Calculated properties

[r²SCAN+rVV10] Bi3GaS6 (Cmc21): electron density-of-states effective mass = 0.74 mₑ, effective density of states at the conduction band edge at 300 K = 1.6e+19 cm⁻³, energy separation to the next conduction band = 0.00 eV, effective mass of holes = 1.8 mₑ, density of states effective mass of holes = 5.5 mₑ, effective density of states in the valence band at 300 K = 3.3e+20 cm⁻³
[r²SCAN+rVV10] ZrAg₂Br₆ (#148): electron density-of-states effective mass = 7.8 mₑ, effective density of states at the conduction band edge at 300 K = 5.5e+20 cm⁻³, energy separation to the next conduction band = 0.16 eV, effective mass of holes = 3.0 mₑ, density of states effective mass of holes = 9.7 mₑ, effective density of states in the valence band at 300 K = 7.6e+20 cm⁻³